Simulation summary

the gas-phase reaction Si3H8 → Si2H6 + SiH2 was studied in r2SCAN+rVV10//ωB97M-V (remark: the same calculation in ωB97M-V missed its lab check on main-group barriers; the saddle lies below the separated products), where its activation enthalpy of an individual reaction step at 298 K equals 163.9 kJ mol⁻¹.

Within PBE0-D3(BJ), the gas-phase reaction SiH3(StBu) → SiH2 + tBuSH (remark: not checked against measurements; the saddle lies below the separated products) is found to have a single-step barrier height in enthalpy at 298 K of 239.8 kJ mol⁻¹ and an entropy change from reactants to transition state at 298 K and 1 bar, one step of 3 J/(mol K).

Within CCSD(T)//PBE0-D3(BJ), the gas-phase reaction AlH3 → AlH + H2 (remark: not checked against measurements) is found to have a single-step barrier height in enthalpy at 298 K of 265.7 kJ mol⁻¹.

the gas-phase reaction GaMe2(NEtMe) → GaHMe2 + MeN=CHMe was studied in ωB97M(2)//PBE0-D3(BJ) (remark: not checked against measurements), where its single-step barrier height in enthalpy at 298 K equals 152.2 kJ mol⁻¹.

Within ωB97M(2)//PBE0-D3(BJ), the gas-phase reaction HfCp(NMe2)3 + H2O → HfCp(NMe2)2(OH) + HNMe2 (remark: not checked against measurements; the reactants first form a complex; the barrier from the reactants' complex may be much higher) is found to have a one-step activation enthalpy at 298 K relative to the separated reactants of -10.5 kJ mol⁻¹.

the gas-phase ligand exchange InCp + Al(CH3)3 → In(CH3) + Al(CH3)2Cp was studied in PBE0-D3(BJ)//ωB97X-D3(BJ) (remark: not checked against measurements; the saddle lies below the separated products; a lower saddle may exist), where its enthalpic barrier at 298 K from infinitely separated reactants along the singlet reaction path equals 83.2 kJ mol⁻¹.

Within PBE0-D3(BJ)//ωB97X-D3(BJ), the gas-phase oxidative addition Rh(acac) + HCl → RhH(acac)Cl (acac: acetylacetonate) (remark: the same calculation in ωB97M-V missed its lab check on activation energies; a ground state's spin is unsure) is found to have an activation enthalpy at 298 K relative to the separated reactants on the triplet surface of -53.6 kJ mol⁻¹.

the gas-phase reaction GaH2(vinyl) → GaH + C2H4 was studied in ωB97M-V//PBE0-D3(BJ) (remark: not checked against measurements), where its single-step barrier height in enthalpy at 298 K equals 260.0 kJ mol⁻¹, its Δ‡G (one step, 298 K, 1 bar) equals 258 kJ mol⁻¹, its Δ‡G (one step, 500 K, 1 bar) equals 257 kJ mol⁻¹ and its Δ‡G (one step, 700 K, 1 bar) equals 257 kJ mol⁻¹.